Calculated properties

| formula | system | functional | remark | result |
|---|---|---|---|---|
| OH–Si(111) with one OH on every atop site | band of the antisymmetric C-H stretch of CH3 bonded to Si (6 modes per cell) at the reacting site after the step O-H* + SiMe3(NMe2) → O-SiMe3* + HNMe2, 1.2 nm² cell | rev-vdW-DF2 | not checked against measurements; an idealized termination; the product may have lower forms | infrared intensity (per cell, field normal to the surface) 15 km/mol |
| α-cristobalite SiO2(101) surface with 4.9 single silanol groups per nm² | band of the O-H stretch of hydrogen-bonded OH bonded to Si (one mode per cell) at the reacting site before the step O-HfCl(OH)2* + H2O → O-Hf(OH)3* + HCl (earlier: HfCl4 binds at O-H and loses Cl as HCl, then H2O replaces the grafted group's Cl with OH, releasing HCl (twice)), 1.6 nm² cell | PBEsol | not checked against measurements; rough, from few k-points | infrared intensity (per cell, summed over both in-plane directions) 1600 km/mol |
| (0001) face of beta-Si3N4 carrying 6.0 NH2 sites and 6.0 NH sites per nm² | band of the twist of CH2 bonded to C and Ru (mixed with the rock of CH2 bonded to C and Ru; the higher in wavenumber of 2 such; one mode per cell) at the reacting site after the step Ru(dmbd)(CO)3 → Ru(dmbd)(CO)2* + CO (dmbd = 2,3-dimethylbutadiene), 1.5 nm² cell | rev-vdW-DF2 | not checked against measurements; the product may have lower forms | infrared intensity (per cell, field normal to the surface) 0.4 km/mol |
| a-InGaZnO4 terminated by OH at an areal density of 6.9 nm⁻² | band of the O-H stretch of hydrogen-bonded OH bonded to Ga and In (the lower in wavenumber of 2 such; one mode per cell) at the reacting site after the step O-H* + MoO2Cl2 → O-MoO2Cl* + HCl, 1.2 nm² cell | PBEsol | not checked against measurements; one small patch, and a learned potential made the glass; the product may have lower forms; rough, from few k-points | infrared intensity (per cell, summed over both in-plane directions) 2300 km/mol |
| HfO2(-111) (monoclinic, hydroxylated, terminal OH 2.3/nm², bridging OH 2.3/nm²) | band of the Si-O stretch of O bonded to Hf and Si (one mode per cell) at the reacting site after the step O-H* + SiMe3Cl → O-SiMe3* + HCl, 1.3 nm² cell | rev-vdW-DF2 | not checked against measurements; the product may have lower forms | infrared intensity (per cell, field normal to the surface) 230 km/mol |
| bare molybdenum (110) substrate | band of the antisymmetric deformation of CH3 bonded to Si (2 modes per cell) at the reacting site before the step F* + SiMe3* → SiMe3F (earlier: SiMe3F dissociates at its bond to F), 1.1 nm² cell | PBEsol | not checked against measurements | infrared intensity (per cell, field normal to the surface) 0.7 km/mol |
| Ru(0001), with a quarter layer of O in hcp hollows (2×2) | band of the symmetric C-H stretch of CH2 bonded to C and Zn (mixed with the C-H stretch of CH3 bonded to C; one mode per cell) at the reacting site after the step ZnEt2 → ZnEt* + Et*, 1.0 nm² cell | PBEsol | not checked against measurements; the product may have lower forms | infrared intensity (per cell, field normal to the surface) 2.2 km/mol |